DFT results

Crystal & Space group & Method & Formation energy [eV/atom] \\
\hline
Sr2BiF2 & I4/mmm & SevenNet-0 (machine-learned potential) & -2.69 \\